First-principles data

PBEsol+D3 run on Zn4RbAs3 (space group P4/mmm, #123), strontium at the rubidium position, substituted fraction x = 1/4 finished: calculated gap between filled and empty levels = 0.000 eV
GGA-PBEsol run on ordered Ta0.5Nb0.5P (space group Imm2, #44), neutral antisite niobium on the phosphorus sublattice (next to 2 Nb and 4 Ta), supercell of 36 atoms finished: calculated gap between filled and empty levels = 0.000 eV
r2SCAN+D3(BJ)-ATM run on ordered RuGe0.5Si0.5 (space group P21, #4), neutral carbon interstitial, supercell of 32 atoms finished: calculated gap between filled and empty levels = 0.052 eV
TPSS run on MoW3Se4Te4 (space group P3m1, #156), neutral vacant tellurium site (site 4 of 4), supercell of 36 atoms finished: calculated gap between filled and empty levels = 0.000 eV
r2SCAN+D3(BJ) run on laitakarite (Bi4Se3), lead at the bismuth position (6-fold site), substituted fraction x = 1/16 finished: calculated gap between filled and empty levels = 0.000 eV
r2SCAN+D3(BJ) run on HfSeS (space group P3m1), Al substituting for Hf (site 1 of 2), 1 in 8 finished: calculated gap between filled and empty levels = 0.000 eV
vdW-DF run on stannite Cu2HgGeS4 (space group I-42m), Cd substituting for Cu, 25% Cd finished: calculated gap between filled and empty levels = 0.000 eV
r²SCAN run on PbSiC2 (space group P3m1, #156), neutral vacant carbon site (site 4 of 6), supercell of 36 atoms finished: calculated gap between filled and empty levels = 0.000 eV
HSEsol run on MoWS2Te2 (space group P-6m2, #187), neutral vacant tellurium site, supercell of 24 atoms finished: calculated gap between filled and empty levels = 0.087 eV
GGA-PBEsol run on AlIn2N3 (space group P3m1, #156), tin at the aluminum position (site 2 of 2), substituted fraction x = 1/6 finished: calculated gap between filled and empty levels = 0.000 eV
PBE+D3(BJ) run on MoSTe (space group P-3m1), Se substituting for S, 1 in 8 finished: calculated gap between filled and empty levels = 0.071 eV
GGA-PBE run on SnTiSSe3, phosphorus at the sulfur position in a sheet, substituted fraction x = 1/6 finished: calculated gap between filled and empty levels = 0.000 eV
HSE run on ordered W0.25Mo0.75Te2 (space group Pmm2, #25), neutral vacant molybdenum site (site 2 of 3), supercell of 24 atoms finished: calculated gap between filled and empty levels = 0.000 eV
r2SCAN+rVV10 run on Cd5S2SeTe2 (space group Cm, #8), bromine at the tellurium position (site 2 of 2), substituted fraction x = 1/6 finished: calculated gap between filled and empty levels = 0.000 eV
TPSS run on spinel zinc orthostannate (space group Fd-3m, #227) finished: calculated gap between filled and empty levels = 0.614 eV
PW91 run on ZrTiBa2O6 (space group Fm-3m, #225), bismuth at the zirconium position, substituted fraction x = 1/4 finished: calculated gap between filled and empty levels = 0.000 eV
WC run on β-molybdenum disilicide finished: calculated gap between filled and empty levels = 0.043 eV
GGA-PBE run on PbSn4Se5 (space group I4/mmm) finished: calculated gap between filled and empty levels = 0.000 eV
r²SCAN run on ordered Sn0.25Si0.25Ge0.5 (space group P-4m2, #115), arsenic at the germanium position, substituted fraction x = 1/16 finished: calculated gap between filled and empty levels = 0.000 eV
HSE06@PBE run on Al3As2Sb (space group Cm, #8), neutral antisite aluminum on the antimony sublattice, supercell of 30 atoms finished: calculated gap between filled and empty levels = 0.688 eV
PBE0 run on ordered Mg0.5Cd0.5Se (space group I-42d, #122), antimony at the selenium position, substituted fraction x = 1/16 finished: calculated gap between filled and empty levels = 1.159 eV
AM05 run on ordered Si0.5Ge0.25Sn0.25 (space group R3m, #160), gallium at the tin position, substituted fraction x = 1/7 finished: calculated gap between filled and empty levels = 0.000 eV
r²SCAN run on ordered Sn0.2Ge0.1Si0.7 (space group Imm2, #44), neutral vacant silicon site (site 3 of 7), supercell of 30 atoms finished: calculated gap between filled and empty levels = 0.000 eV
PBE+D3 run on Cd3S2Se (space group P3m1, #156), neutral cadmium interstitial, supercell of 36 atoms (remark: doubtful) finished: calculated gap between filled and empty levels = 0.134 eV